Computed values

crystal, symmetry, case, functional, surface energy [J/m2]
Co2FeSi6(10-10), P-3m1, 13.0 Å film, PET-OMat-S (machine-learned potential), 1.70